{"compound": "Sn3P4", "space_group": "P-43m", "system": "ε_biax = -0.8% in the (111) plane", "method": "r2SCAN meta-GGA", "average volume per atom [Å³ per atom]": 25}
{"compound": "In3AlN2As2", "space_group": "Pmm2", "method": "OFR2", "D(E) averaged from about 0.2 eV below to about 0.2 eV above E_F [states/eV per atom]": 0.166}
{"compound": "Bi3MnFeSb3O14", "space_group": "R-3m", "method": "PET-OMat-S (machine-learned potential)", "remark": "not the ground state", "lowest zone-center optical phonon frequency (negative if imaginary) [1/cm]": -60.26}
{"compound": "Sn2PbBi2", "space_group": "I4/mmm", "system": "lattice parameters set to Sn2HgBi2 values", "method": "HSE06 hybrid DFT", "theoretical bandgap energy [eV]": 0.0}
{"compound": "gray As", "space_group": "R-3m", "system": "under uniaxial strain of +2% in the [1-100] direction, other dimensions fixed", "method": "PET-OMAD-S+D3(BJ) (machine-learned potential)", "remark": "doubtful: it relaxed to a cell whose proportions differ from the given one's by over 8%", "lowest zone-center optical phonon frequency (negative if imaginary) [1/cm]": 133.4}
{"compound": "AuAg2Se2", "space_group": "C2/m", "method": "r²SCAN-L", "remark": "doubtful: it includes the strain energy of another functional's geometry", "E_form [eV per atom]": 0.0}
{"compound": "CsNa2VSe4", "space_group": "I-42m", "method": "r2SCAN meta-GGA", "m_h* (harmonic average over directions) [m_0]": 1.177}
{"compound": "Zr2ZnAl", "space_group": "Pmmm", "method": "HSE06 hybrid DFT", "D(E) averaged from about 0.2 eV below to about 0.2 eV above E_F [states/eV per atom]": 0.548, "average Fermi velocity [10⁵ m/s]": 3.674}
{"compound": "Mg9Te2SeC9", "space_group": "P-62m", "method": "SevenNet-l3i5 (machine-learned potential)", "remark": "without LO-TO splitting", "highest optical phonon frequency at Γ [1/cm]": 1883}
{"compound": "InAlPAs", "space_group": "P3m1", "method": "SCAN+rVV10", "E_form [eV per atom]": -0.4}
{"compound": "C2H12F6N6Ti", "space_group": "C2/m", "system": "+2.4% biaxial strain in the (001) plane, other dimensions held", "method": "rVV10", "remark": "doubtful", "m_h* (harmonic average over directions) [m_0]": 2.393}
{"compound": "Ge3Si2C", "space_group": "P3m1", "system": "-3% [0001] uniaxial strain", "method": "PET-OMAD-S (machine-learned potential)", "energy relative to the unstrained structure [meV per atom]": 10.32, "longitudinal stress in uniaxial tension (+) or compression (−) [GPa]": -6.279}
{"compound": "NaCaIrH6", "space_group": "P42/mmc", "method": "RPA@r²SCAN", "energy relative to the F-43m ordering [meV per atom]": 5.575}
{"compound": "Hf6Bi2As", "space_group": "P-62m", "method": "rev-vdW-DF2", "remark": "doubtful: it includes the strain energy of another functional's geometry", "E_form [eV per atom]": -0.3}
{"compound": "GaSnBi2", "space_group": "Fm-3m", "method": "DFT-LDA", "average volume per atom [Å³ per atom]": 26}
{"compound": "Nb3SeS", "space_group": "Cmcm", "method": "BEEF-vdW", "E_form [eV per atom]": -0.7}